Q: What does rev-vdW-DF2 give for the cobalt (0001) surface with adsorbed NH₃ (surface cell area 0.85 nm²) (remark: at best metastable in rev-vdW-DF2)?
A: The Φ(θ = 7.1 nm⁻²) is 2.55 eV and the layer-averaged Bader charge of the adsorbates at a surface density of 7.1 nm⁻² is -0.06 e.

Q: What does ωB97M-V//r2SCAN+rVV10 give for the reaction [C2H5O]* + MoO2Cl2 → Cl* + [C2H5O]MoO2Cl at a full inhibitor layer of ethanol (bound by EtOH + OH* → C2H5O* + H2O; 3.4 per nm²) on a-SiO₂ slab with 4.1 surface OH per nm² (1.45 nm² supercell) (remark: not checked against measurements; one patch of a glass that a learned potential made; the slab has a lower form)?
A: The reaction energy from the separated reactants to the adsorbed products is 0.14 eV and the overall reaction energy, separated reactants to separated products is 0.51 eV.

Task: estimate the ωB97M-V//ωB97X-D3(BJ) result for gaseous Sn(allyl)2 (name: bis(allyl)tin) (remark: not checked against measurements).
Answer: vertical ionization energy 7.69 eV, adiabatic IE with rearrangement upon ionization 7.17 eV, adiabatic EA (anion rearranges during geometry optimization) 0.71 eV and vertical electron detachment energy of the rearranged anion 1.20 eV

Q: What does harmonic transition-state theory on rev-vdW-DF2 give for the reaction Ru(Cp)* → Ru(cyclo[CCHCHCHCH])* + H* on Ru/Si-terminated CsCl-type RuSi(110) (remark: this method missed its lab check on barriers)?
A: The log10 of the forward rate constant in s⁻¹ at 200 °C is -1.7, the log10 of the forward rate constant in s⁻¹ at 300 °C is 0.7, the log10 of the forward rate constant in s⁻¹ at 400 °C is 2.4 and the lg(k_rev/s⁻¹) at 300 °C, site-normalised, unit coverages is 6.4.

Q: What does r2SCAN on HSE06 geometries give for an antimony-on-zinc substitution (Sb(Zn)) in OZn (charge +2, spin 1/2, about C3v symmetry, nucleus: O with 4 Zn at 1.97 to 2.05 Å, 3.11 Å from the atom with the most spin) (remark: this charge is never the stable one)?
A: The CQ(¹⁷O) is 0.38 MHz and the Voronoi spin population of the atom is 0.018 electrons.

Task: estimate the TASK on r2SCAN geometries result for InAs (F-43m) with Se on 1.56% of the As sites (2.8×10²⁰ cm⁻³) (periodic array of neutral dopants, at the undoped r2SCAN+rVV10 lattice, no spin-orbit coupling) (remark: the same calculation in HSE06 missed its lab check).
Answer: BM shift (undoped host, RBA, same electron density n) 1.230 eV, optical effective mass of the undoped host in the rigid-band approximation at the same electron concentration 0.255 m0 and unscreened plasma frequency ħω_p (rigid-band model of the undoped host, same electron density) 1.23 eV

Q: What does r²SCAN give for an isolated Li atom dissolved in bond-switching-generated amorphous SiO₂ of standard density (charge state q = +1, electron chemical potential at midgap, average over the cells' most stable sites) (remark: not checked against measurements; the glass is a bond-switching model)?
A: The solution energy relative to bulk Li is -1.74 eV and the solution energy (atomic Li reference) is -3.31 eV.

Task: estimate the RPBE ΔSCF on r2SCAN+rVV10 geometries result for a C atom (in C8H21N2Si; bonded to 2 H, N and C; one of 4 alike) of reacted SiH2(NEt2)2 (split into C8H21N2Si (on Co and Si) and H (on Co)) on clean CoSi₂(111) with the surface stacking sequence Si/Co/Si (0.91 nm⁻² coverage) (remark: not checked against measurements; other products may be lower).
Answer: core-level C 1s binding-energy shift (relative to C bonded to 2 H, N and C in gaseous SiH2(NEt2)2, after adding the adsorbate-free surface's work function) -0.06 eV

Q: What does ωB97M-V/C-PCM//B3LYP-D4 with no outer waters and a literature proton hydration energy give for the aqueous equilibrium [Cu(C2HO4)(H2O)2] ⇌ [Cu(C2O4)(H2O)]⁻ + H2O + H⁺ (ligand, in any protonation state: oxalate) (remark: the same calculation in ωB97M-V/SMD missed its lab check)?
A: The dissociation constant (pKa, 25 °C) is 4.1.

Task: estimate the r²SCAN result for a Ga atom (bonded to 4 O; 3.58 Å from the defect) at an O vacancy holding one H (charge +1; as H on metal; the missing O was bonded to 1 In, 1 Ga and 2 Zn; nearest metals Zn at 2.1 Å, Ga at 2.1 Å, In at 2.1 Å, Zn at 2.3 Å and Zn at 3.3 Å) in amorphous InGaZnO₄ (a-InGaZnO₄) (remark: not checked against measurements; a learned potential made the glass; without the cell's charged background, about 0.2 eV higher per unit of positive charge; with the core hole its sign may differ).
Answer: initial-state Ga 1s binding energy relative to the average for gallium in the defect-free film 0.16 eV and initial-state Ga 1s core-level shift (CLS) from the same atom's binding energy in the pristine structure -0.05 eV

Q: What does transition-state theory on rev-vdW-DF2//r2SCAN+rVV10 give for the reaction [C4H12NSi]* + MoCl5 → Cl* + [C4H12NSi]MoCl4* at a full inhibitor layer of (dimethylamino)trimethylsilane (bound by SiMe3(NMe2) → SiC4H12N* + CH3*; 0.9 per nm²) on Al₂O₃ (amorphous, bare surface) (surface cell area 1.11 nm², p = 10 Pa) (remark: not checked against measurements; from a constrained structure, not a true saddle; one patch of a glass that a learned potential made; the true top may be higher; with estimated vibrations)?
A: The log10 of the surface reaction rate constant relative to the adsorbed state, k in s⁻¹, T = 400 °C is 0.4.

Q: What does a collision-limit estimate on CCSD(T)//PBE0-D3(BJ) give for the gas-phase reaction InI → In + I (remark: not checked against measurements; spin-orbit coupling is treated only roughly)?
A: The log₁₀ of the upper-bound high-pressure-limit rate coefficient in s⁻¹ at 200 °C is -19.5, the log₁₀ of the upper-bound high-pressure-limit rate coefficient in s⁻¹ at 300 °C is -13.7 and the log₁₀ of the upper-bound high-pressure-limit rate coefficient in s⁻¹ at 400 °C is -9.5.